{"compound": "Sc3SnO", "space_group": "Pm-3m", "system": "in the La3SnO lattice", "method": "SCAN", "density of states within about 0.2 eV of the Fermi level [states/eV per atom]": 1.616}
{"compound": "CaCo2Ge2", "space_group": "I4/mmm", "method": "r²SCAN", "resistivity times mean free path, ρλ (along c) [10⁻¹⁶ Ω m²]": 14.06}